Crystal	Symmetry	System	Theory	Result
hexagonal LaZrNi₈B₂	No. 191	-	HSE	average DOS within approximately ±0.4 eV of the Fermi level 0.392 states/eV per atom
cubic TiMo₂Al	No. 216	Ni dopant on an Al site, 1 in 16	rev-vdW-DF2	average DOS within approximately ±0.4 eV of the Fermi level 0.848 states/eV per atom
monoclinic Nb₅C₂	No. 15	-	r²SCAN	average DOS within approximately ±0.4 eV of the Fermi level 0.587 states/eV per atom
hexagonal ScCuIn	No. 194	neutral Cu vacancy, 36-atom cell	GGA-PBEsol	average DOS within approximately ±0.4 eV of the Fermi level 0.710 states/eV per atom
monoclinic Cu₂SiTe₃	No. 8	neutral Si-on-Te antisite (next to 2 Cu and 2 Si), 30-atom cell	OFR2	average DOS within approximately ±0.4 eV of the Fermi level 0.299 states/eV per atom
cubic TaRuCu₄	No. 216	-	HSE	average DOS within approximately ±0.4 eV of the Fermi level 0.436 states/eV per atom
TiNb5Al2C4	P-3m1	-	HSE	average DOS within approximately ±0.4 eV of the Fermi level 0.233 states/eV per atom
monoclinic Ta₁₁Mo₅	No. 6	-	HSE12s	average DOS within approximately ±0.4 eV of the Fermi level 0.886 states/eV per atom
Cu6InO8	Fm-3m	C substituting for O, 3.12% C	GGA-PBEsol	average DOS within approximately ±0.4 eV of the Fermi level 0.427 states/eV per atom
IrNi2InB	P2/m	P substituting for B, 1 in 6	GGA-PBEsol	average DOS within approximately ±0.4 eV of the Fermi level 0.472 states/eV per atom
tetragonal CaLa₂SbN	No. 123	neutral Ca vacancy, 30-atom cell	DFT-LDA	average DOS within approximately ±0.4 eV of the Fermi level 0.572 states/eV per atom
tetragonal BaNb₄O₆	No. 123	Sn dopant on a Nb site (5-fold site), 1 in 16	r²SCAN	average DOS within approximately ±0.4 eV of the Fermi level 0.199 states/eV per atom
monoclinic Ba₆O₅F	No. 12	N dopant on an O site (site 3 of 3), 1 in 15	HSE	average DOS within approximately ±0.4 eV of the Fermi level 0.144 states/eV per atom
Nb3C2	R-3c	neutral Nb interstitial, 40-atom cell	r²SCAN	average DOS within approximately ±0.4 eV of the Fermi level 0.402 states/eV per atom
cubic ReO₃	-	S dopant on an O site, 1 in 24	r²SCAN	average DOS within approximately ±0.4 eV of the Fermi level 0.257 states/eV per atom
orthorhombic HfFe₂Ni₃	No. 44	-	PBEsol+SOC	average DOS within approximately ±0.4 eV of the Fermi level 0.983 states/eV per atom; largest on-site spin moment 2.219 μ_B; largest single-atom μ_orb (magnitude) 0.055 μ_B